r²SCAN molecular dynamics predicts that the recoil ejection of O from the surface of fluorinated bixbyite-type In2O3(111) with a bridging F density of 3.4 nm⁻² (momentum imparted along the outward normal to O lying 0.63 Å below the uppermost atom and held to the surface by 3 O-In bonds, 1.78 nm² surface cell at 0 K) (remark: not checked against measurements) has an estimated outward kinetic energy E_k retained by the oxygen atom after ejection by a recoil of 6.958 eV of 0.15 eV and an estimated outward kinetic energy E_k retained by the oxygen atom after ejection by a recoil of 9.058 eV of 2.48 eV.